Simulation summary

formula, case, theory, remark, initial-state Ga 1s binding-energy shift (relative to its element's mean in the defect-free film) [eV], initial-state Ga 1s binding-energy shift (relative to the same atom without the defect) [eV]
amorphous In-Ga-Zn oxide (In:Ga:Zn = 3:2:1), "Ga atom (bonded to 4 O; 2.85 Å from the defect) at interstitial H (charge +1; as a hydroxyl; nearest metals Zn at 2.4 Å, In at 2.5 Å, Zn at 2.5 Å, Ga at 2.6 Å and Zn at 2.7 Å)", r2SCAN, "not checked against measurements; a learned potential made the glass; without the cell's charged background, about 0.2 eV higher per unit of positive charge; with the core hole its sign may differ", -0.30, 0.17
amorphous ternary oxide containing gallium and zinc in a mole ratio of 5 to 1, "Ga atom (bonded to 4 O; to 5 O without the defect; 1.65 Å from the defect) at an O vacancy (charge 0; the missing O was bonded to 3 Ga; nearest metals Ga at 1.6 Å, Ga at 1.7 Å, Ga at 2.1 Å, Zn at 2.8 Å and Ga at 3.0 Å)", r2SCAN, not checked against measurements; a learned potential made the glass; with the core hole its sign may differ, 0.00, 0.25
"amorphous mixed oxide of indium, gallium and zinc in the atomic proportions 1:4:1", "Ga atom (bonded to 4 O; 3.16 Å from the defect) at interstitial H (charge +1; as a hydroxyl; nearest metals Ga at 2.5 Å, Ga at 2.6 Å, Ga at 2.6 Å, Ga at 3.1 Å and Ga at 3.2 Å)", r2SCAN, "not checked against measurements; a learned potential made the glass; without the cell's charged background, about 0.2 eV higher per unit of positive charge; with the core hole its sign may differ", 0.13, 0.03
a-Ga2O3, "Ga atom (neighbours O at 1.83, 1.86 and 1.87 Å; H at 1.63 Å; nearest metal Ga at 3.09 Å; 1.63 Å from the defect) at interstitial H (charge -1; as H on metal; nearest metals Ga at 1.6 Å, Ga at 1.8 Å, Ga at 3.3 Å, Ga at 3.3 Å and Ga at 3.4 Å)", r2SCAN, "not checked against measurements; a learned potential made the glass; usually not the lowest form at this charge; without the cell's charged background, about 0.2 eV higher per unit of positive charge; with the core hole its sign may differ", 0.21, 0.24
amorphous In-Ga-Zn oxide (In:Ga:Zn = 2:3:1), "Ga atom (bonded to 4 O; to 5 O without the defect; 3.42 Å from the defect) at an O vacancy (charge +2; the missing O was bonded to 1 In and 2 Ga; nearest metals Ga at 2.4 Å, In at 2.5 Å, Ga at 3.4 Å, In at 3.4 Å and Ga at 3.4 Å)", r2SCAN, "not checked against measurements; a learned potential made the glass; includes a lasting rearrangement of the glass; without the cell's charged background, about 0.2 eV higher per unit of positive charge; with the core hole its sign may differ", 0.00, 0.11
amorphous ternary oxide containing gallium and zinc in a mole ratio of 2 to 1, "Ga atom (bonded to 4 O; 3.73 Å from the defect) at an O vacancy holding one H (charge -1; as H on metal; the missing O was bonded to 3 Ga; nearest metals Ga at 1.2 Å, Ga at 1.8 Å, Ga at 2.8 Å, Ga at 2.9 Å and Zn at 3.5 Å)", r2SCAN, "not checked against measurements; a learned potential made the glass; metals trap two of the electrons; without the cell's charged background, about 0.2 eV higher per unit of positive charge; with the core hole its sign may differ", 0.03, 0.12
amorphous InGaZnO4, "Ga atom (bonded to 4 O; 3.54 Å from the defect) at an O vacancy holding one H (charge -1; as H on metal; the missing O was bonded to 1 In and 2 Ga; nearest metals Ga at 1.7 Å, Ga at 1.8 Å, In at 2.4 Å, Zn at 2.8 Å and Zn at 3.2 Å)", r2SCAN, "not checked against measurements; a learned potential made the glass; metals trap two of the electrons, and in HSE06 such forms are almost never as stable as charge +1; without the cell's charged background, about 0.2 eV higher per unit of positive charge; with the core hole its sign may differ", -0.07, -0.01
amorphous ternary oxide containing indium and gallium in a mole ratio of 1 to 5, "Ga atom (bonded to 4 O; 3.71 Å from the defect) at an O vacancy (charge +2; the missing O was bonded to 1 In and 2 Ga; nearest metals Ga at 2.2 Å, Ga at 2.4 Å, Ga at 2.8 Å, Ga at 2.8 Å and In at 2.9 Å)", r2SCAN, "not checked against measurements; a learned potential made the glass; without the cell's charged background, about 0.2 eV higher per unit of positive charge; with the core hole its sign may differ", 0.24, 0.16
amorphous ternary oxide containing indium and gallium in a mole ratio of 1 to 1, "Ga atom (bonded to 5 O; 3.04 Å from the defect) at an O vacancy with one H 2.1 Å away (charge -1; as H on metal; the missing O was bonded to 2 In and 1 Ga; the metals nearest to the vacant site are Ga at 1.6 Å, In at 2.0 Å, In at 2.2 Å, In at 3.7 Å and Ga at 3.7 Å)", r2SCAN, "not checked against measurements; a learned potential made the glass; it may ionize in a larger cell; metals trap two of the electrons, and in HSE06 such forms are almost never as stable as charge +1; without the cell's charged background, about 0.2 eV higher per unit of positive charge; with the core hole its sign may differ", 0.07, -0.04
"amorphous mixed oxide of indium, gallium and zinc in the atomic proportions 1:3:6", "Ga atom (with a share of the trapped electrons; neighbours O at 1.84, 1.85 and 1.86 Å; nearest metal Ga at 2.43 Å; 1.61 Å from the defect) at an O vacancy (charge 0; the missing O was bonded to 2 Ga and 1 Zn; nearest metals Ga at 1.5 Å, Ga at 1.6 Å, Zn at 2.4 Å, Ga at 3.3 Å and Zn at 3.5 Å)", r2SCAN, not checked against measurements; a learned potential made the glass; with the core hole its sign may differ, -0.20, 0.26
amorphous ternary oxide containing indium and gallium in a mole ratio of 1 to 2, "Ga atom (bonded to 4 O; 3.64 Å from the defect) at an O vacancy with two H 3.5 and 4.1 Å away (charge 0; as two H on metals; the missing O was bonded to 1 In and 2 Ga; the metals nearest to the vacant site are Ga at 2.0 Å, In at 2.0 Å, Ga at 2.3 Å, In at 3.0 Å and In at 3.5 Å)", r2SCAN, not checked against measurements; a learned potential made the glass; with the core hole its sign may differ, 0.07, 0.28